Simulation summary

Task: estimate the r2SCAN shifted to the HSE06 gap result for Rb3TeO3F3 (space group R3).
Answer: onset of direct absorption at 1 per μm 5.00 eV, theoretical onset above band gap 0.33 eV, onset of direct absorption at 10 per μm 5.96 eV, direct absorption at 589 nm 0.00 per μm and efficiency of an ideal solar cell 0.5 μm thick by direct absorption 0.0 %

Task: estimate the r²SCAN result for ZrVFe (space group Amm2).
Answer: magnetic moment 0.2 μB/atom

Task: estimate the r²SCAN result for GdIr3B2 (space group P6/mmm) (remark: metallic, and in good metals electrons carry most of the heat).
Answer: electronic thermal conductivity by Wiedemann Franz at 300 K (PBEsol) 17 W/(m K), bulk over shear modulus 1.84, longitudinal sound speed 5.39 km/s, transverse sound speed 3.02 km/s, mean sound speed 3.36 km/s, Debye temperature 422 K and minimum lattice thermal conductivity 1.1 W/(m K)

Task: estimate the r²SCAN result for Ca2MgAl2Si3O12 (space group P-1).
Answer: elastic constant (C11) 237 GPa, elastic constant (C12) 71.3 GPa, elastic constant (C13) 74.2 GPa, elastic constant (C22) 250 GPa, elastic constant (C23) 77.5 GPa and elastic constant (C33) 285 GPa

Task: estimate the r²SCAN result for Ti4IrAg (space group P4/mmm).
Answer: states at Fermi level with spin-orbit coupling 0.51 per eV per atom

Task: estimate the r²SCAN result for Na2MgB4N4H20 (space group I41/a).
Answer: mean Bader basin volume (Na) 10.3 Å³, mean Bader basin volume (Mg) 5.6 Å³, mean Bader basin volume (B) 3.1 Å³, mean Bader basin volume (N) 16.3 Å³ and mean Bader basin volume (H) 8.3 Å³

Task: estimate the r²SCAN result for YSc2Zr3N6 (space group C2/m).
Answer: states at the Fermi level 0.25 per eV per atom

Task: estimate the r²SCAN result for Ba3In2TeO9 (space group Immm).
Answer: mean Bader charge (Ba) 1.59 e, mean Bader charge (In) 1.99 e, mean Bader charge (Te) 3.41 e and mean Bader charge (O) -1.35 e